Calculated properties

Crystal & Space group & System & Theory & Electron affinity [eV] \\
\hline
calcium magnesium silicide (CaMgSi) & #62 & (101)-oriented surface, CaSi termination above Ca, from the bulk band edges & r2SCAN meta-GGA & 2.70 \\
MnMoTeO$_6$(001) slab & #18 & 2 O termination above Mo, from the bulk band edges & HSE06 hybrid DFT & 4.63 \\
pekovite (SrSi$_2$B$_2$O$_8$) & - & (001)-oriented surface, 2 Si termination above 3 O, from the bulk band edges & r2SCAN meta-GGA & 1.60 \\
Ba$_3$CaRuO$_6$ (barium calcium ruthenium oxide) & #167 & (01-12)-oriented surface, O termination above Ba, from the bulk band edges & HSE06 hybrid DFT & 2.41 \\
C$_6$H$_8$ClCuN$_2$(100) slab & #15 & 2 H termination above H, from the bulk band edges & HSE06 hybrid DFT & 2.00 \\
MgZnPtO$_4$ (magnesium zinc platinum oxide) & #74 & (001)-oriented surface, Zn termination above 2 O, from the bulk band edges & r2SCAN meta-GGA & 3.41 \\
Zr$_2$Pt$_2$GaBi intermetallic & #122 & (101)-oriented surface, Pt termination above ZrBi, from the bulk band edges & r2SCAN meta-GGA & 3.34 \\
Ba$_6$Fe$_8$S$_{15}$ (barium iron sulfide) & #87 & (101)-oriented surface, half a plane of S termination above Fe, from the bulk band edges & r2SCAN meta-GGA & 4.51 \\
Gd$_2$ZrO$_5$ (gadolinium zirconium oxide) & #63 & (100)-oriented surface, Gd$_2$ZrO$_5$ termination above Gd$_2$ZrO$_5$, from the bulk band edges & HSE06 hybrid DFT & 0.83 \\
CuZnF$_4$ (copper zinc fluoride) & #15 & (110)-oriented surface, F termination above half a plane of Cu and F, from the bulk band edges & HSE06 hybrid DFT & 3.97 \\
high-temperature barium metagermanate(011) slab & - & BaO termination above O, from the bulk band edges & HSE06 hybrid DFT & 0.84 \\
ZrSeS$_2$(102) slab & #11 & half a plane of S termination above half a plane of S, Zr, half a plane of S, Se, Se, half a plane of S and Zr, from the bulk band edges & HSE06 hybrid DFT & 4.33 \\
ordered Zr$_{0.75}$Ti$_{0.25}$O$_2$(112) slab & #121 & 2 O termination above O, from the bulk band edges & r2SCAN meta-GGA & 3.66 \\
TiGeO$_4$(010) slab & #65 & O termination above TiGeO$_2$, from the bulk band edges & r2SCAN meta-GGA & 6.47 \\
HP2-SiS2 & P21/c & (100) surface, ending in half a plane of Si over 0.5 S (out of 2 S), 1.5 S (out of 2 S), half a plane of Si and S, from the bulk band edges & r2SCAN meta-GGA & 3.44 \\
Cs$_3$InP$_2$ (cesium indium phosphide) & #2 & (110)-oriented surface, Cs termination above Cs and 2 Cs, from the bulk band edges & HSE06 hybrid DFT & 0.61 \\